Q: What does HSE06 hybrid DFT give for AgCuVO4 (silver copper vanadium oxide) [Pnma]?
A: The ion-clamped dielectric constant is 4.73, the n is 2.17, the Δn is 0.052, the optical reflectivity at photon energies below Eg is 0.137 and the electronic polarisability is 11.0 Å³ per formula unit.